- t-HfO2: TASK calculated electronic band gap 6.02 eV [experiment: HfO2 (phase not stated): band gap = 5.5 eV]
- W2InYO8 (P-3m1): DD-r2SCANH (remark: doubtful: the result may owe much to the strain of another method's geometry) calculated electronic band gap 6.54 eV
- zircon-type HfSiO4: HSEsol calculated electronic band gap 7.13 eV [experiment: HfSiO4 (amorphous): band gap = 6.0 eV]
- Mo4WRu3 (I4/mmm), on the lattice of Ta4WRu3: HSEsol calculated electronic band gap 0.00 eV
- Hf4PtPd (P4/mmm): SOGGA calculated electronic band gap 0.00 eV
- CsRbCdZn2O4 (Cm): r2SCAN meta-GGA calculated electronic band gap 1.78 eV
- SrRbSb (P4/nmm): HSE06 hybrid DFT calculated electronic band gap 1.76 eV
- Ba2Ca2O2SeTe (P3m1): HISS calculated electronic band gap 3.27 eV
- ZrS2Br2 (C2/m), under biaxial strain of +2% in the (001) plane, other dimensions fixed: PBE0-1/3 calculated electronic band gap 3.68 eV
- GaIrV (P-62m): HSE06 hybrid DFT calculated electronic band gap 0.00 eV
- TaGaSr2O6 (C2/m): TPSSh calculated electronic band gap 5.11 eV
- Cd2SrN2 (P-3m1): HSE06 hybrid DFT calculated electronic band gap 0.48 eV